crystal & space group & method & remark & bulk elastic modulus [GPa] \\
\hline
In2AlGaSe4 & P1 & SevenNet-l3i5 (machine-learned potential) & - & 20 \\
K2NaZnF6 & I4/m & r2SCAN & doubtful & 50 \\
Mg6TlGaN & F-43m & optPBE-vdW & - & 50 \\
intermetallic NbV4W & F-43m & PBEsol & - & 226 \\
cesium thallium indium oxide (Cs3Tl2InO6) & C2/m & MACE-MPA-0+D3(BJ) (machine-learned potential) & - & 78 \\
intermetallic MgYPdRh & F-43m & PBEsol & - & 111 \\
IrPtGeSi & Pmc21 & MACE-MPA-0 (machine-learned potential) & - & 175 \\
intermetallic Ta2BeNb3 & R-3m & PET-OMat-S (machine-learned potential) & - & 163 \\
scandium zirconium tantalum oxide (ScZrTaO6) & P4_2nm & PBEsol & - & 209 \\
Au8Sn & I4/mmm & PET-OMat-S (machine-learned potential) & - & 116 \\
barium yttrium oxide (Ba2Y2O5) & C2/m & PBEsol & - & 108 \\
copper tin antimonide (CuSn2Sb) & R3m & PET-OMAD-S (machine-learned potential) & - & 61 \\
rubidium silver selenide (RbAgSe) & P4/nmm & PET-MAD-S 1.6 (machine-learned potential) & - & 27 \\
K2SeO4 & I4/mmm & PBEsol & - & 55 \\
intermetallic Mn3CoNi2 & Pmmm & MEAM (force field) & not the ground state & 168 \\
intermetallic NbAlCo4 & F-43m & HSE06 & doubtful & 120 \\